{"compound": "wurtzite cadmium sulfide", "measured": "formation enthalpy -144 kJ/mol (298 K)", "method": "DFT (PBEsol)", "formation energy [eV/atom]": -0.62}
{"compound": "Ti3PtSi4", "space_group": "Pm", "method": "PET-MAD-S 1.6 (machine-learned potential)", "formation energy [eV/atom]": -0.61}
{"compound": "ordered Sc0.5Al0.25In0.25N", "space_group": "Pmm2", "method": "DFT (LDA)", "formation energy [eV/atom]": -1.45}
{"compound": "β-PbO", "space_group": "Pbcm", "system": "sheet, 1 layer", "method": "DFT (LDA)", "remark": "doubtful: it includes the strain energy of another functional's geometry", "formation energy [eV/atom]": -1.28}
{"compound": "potassium hexafluororhodate(IV) (K2RhF6)", "space_group": "P-3m1", "method": "SevenNet-l3i5 (machine-learned potential)", "formation energy [eV/atom]": -2.25}
{"compound": "copper iron selenide (CuFeSe2)", "space_group": "P3m1", "method": "DFT (PBE)", "formation energy [eV/atom]": -0.10}
{"compound": "MgPb4SnSe2S4", "space_group": "Pm", "method": "DFT (PBE)", "formation energy [eV/atom]": -0.63}
{"compound": "Y3LuHf8Zr4", "space_group": "P-6m2", "method": "MACE-MPA-0 (machine-learned potential)", "formation energy [eV/atom]": 0.08}